DFT results

Q: What does GGA-PBE give for a (100)-oriented GaScO3 surface in #12 (film thickness 12.7 Å)?
A: The ionization energy is 6.48 eV.

Task: estimate the DFT-LDA result for a sheet of AuBr in P42/ncm (3 layers).
Answer: ionization energy 5.53 eV

Task: estimate the GGA-PBE result for the (11-20) surface of Al3Sb2As in P3m1 (6.4 Å film).
Answer: ionization energy 5.05 eV

Task: estimate the optB88-vdW result for a (100)-oriented LiC surface in #71 (film thickness 7.3 Å).
Answer: ionization energy 6.07 eV

Q: What does AM05 give for a (100)-cut slab of Ga2O3 (gallia) (ca. 12 Å thick, outermost gallium exchanged for aluminum)?
A: The ionization energy is 6.80 eV.

Q: What does r2SCAN meta-GGA give for a (100)-oriented HInO2 surface in #31 (film thickness 8.3 Å)?
A: The ionization energy is 6.42 eV.

Q: What does r2SCAN meta-GGA give for a (100)-oriented TaTi2LaO8 surface in #119 (film thickness 10.6 Å)?
A: The ionization energy is 6.99 eV.

Q: What does GGA-PBE give for a (11-20)-oriented ordered Sr0.25Ca0.75O surface in #166 (film thickness 3.4 Å)?
A: The ionization energy is 3.57 eV.

Task: estimate the HSE06@PBE result for a (11-20)-oriented wurtzite magnesium telluride surface (film thickness 11.5 Å).
Answer: ionization energy 6.32 eV

Task: estimate the PBE+D3(BJ) result for a 2D sheet of Sb2S3 (antimony(III) sulfide) in #12 (3 layers thick).
Answer: ionization energy 5.77 eV

Task: estimate the GGA-PBEsol result for a (11-20)-oriented AlTlSSe surface in #160 (film thickness 3.7 Å).
Answer: ionization energy 5.83 eV

Q: What does GGA-PBEsol give for a (100)-oriented TiAg4S4 surface in #121 (film thickness 11.8 Å)?
A: The ionization energy is 5.67 eV.

Q: What does PBE0@PBE give for the (110) surface of AlInGaPSb2 in C2221 (11.5 Å film)?
A: The ionization energy is 5.00 eV.

Q: What does DFT-LDA give for a sheet of α-SnO in P4/nmm (1 layer)?
A: The ionization energy is 5.49 eV.
Experimentally, SnO (P4/nmm) has an ionisation energy of 4.65 eV (film, p-type, measured in air, photoelectron spectroscopy in air).

Q: What does DFT-LDA give for the (11-20) surface of AgCuClBr in P3m1 (7.9 Å film)?
A: The ionization energy is 5.81 eV.

Task: estimate the r2SCAN+D4 result for a sheet of BiSbSe3 in R3m (2 layers) (remark: doubtful).
Answer: ionization energy 5.47 eV

Q: What does HSE06@PBE give for a (10-10)-oriented wurtzite cadmium(II) telluride surface in #186 (film thickness 11.9 Å)?
A: The ionization energy is 5.66 eV.
In the lab, CdTe (F-43m) shows an ionisation energy of 5.8 eV.

Task: estimate the GGA-PBE result for a (0001)-cut slab of Al2O3 (aluminium oxide) (around 9 Å in thickness).
Answer: ionization energy 6.65 eV

Task: estimate the GGA-PBEsol result for the (001) surface plane of LiNbO3 (lithium metaniobate) in #15 (film thickness 19.6 Å).
Answer: ionization energy 6.27 eV

Q: What does HSE06@PBE give for a 2D sheet of ordered W0.5Mo0.5Te2 in #8 (3 layers thick) (remark: doubtful)?
A: The ionization energy is 4.77 eV.

Q: What does r2SCAN+rVV10 give for a 2D sheet of WSeTe in #186 (2 layers thick) (remark: doubtful)?
A: The ionization energy is 4.12 eV.

Q: What does PW91 give for the (11-20) surface plane of Sc2O3 (scandium(III) oxide) in #160 (film thickness 5.1 Å)?
A: The ionization energy is 5.51 eV.

Task: estimate the GGA-PBEsol result for a sheet of WMoSe4 in C2/m (2 layers).
Answer: ionization energy 5.08 eV

Q: What does PBE0@PBE give for a 2D sheet of ZrHf2Se6 in #12 (2 layers thick)?
A: The ionization energy is 6.21 eV.

Task: estimate the r2SCAN+D3(BJ) result for a (11-20)-oriented ordered In0.6Ga0.4P0.6As0.4 surface in #160 (film thickness 4.1 Å).
Answer: ionization energy 5.55 eV

Q: What does GGA-PBE give for a N_{B}^{0} center in a sheet of BN (boron nitride) (simulation box of 32 atoms)?
A: The ionization energy is 4.49 eV.

Q: What does GGA-PBE give for a (11-20)-oriented Al2InAs3 surface in #156 (film thickness 4.1 Å)?
A: The ionization energy is 5.44 eV.

Q: What does GGA-PBEsol give for a (010) film of BaSnS2 (about 12 Å thick, with Pb for the outermost Ba)?
A: The ionization energy is 4.95 eV.

Task: estimate the r2SCAN meta-GGA result for the (100) surface of CaZnBiF in P4/nmm (8.4 Å film).
Answer: ionization energy 2.80 eV

Q: What does PBE0@PBE give for a (001)-oriented trirutile-type magnesium ditantalate surface (film thickness 18.4 Å)?
A: The ionization energy is 9.13 eV.

Q: What does HSEsol give for a (100)-oriented WTiO5 surface in #31 (film thickness 7.6 Å)?
A: The ionization energy is 8.09 eV.

Task: estimate the optB88-vdW result for a 2D sheet of ordered GeS0.25Se0.75 in #26 (2 layers thick) (remark: doubtful).
Answer: ionization energy 4.87 eV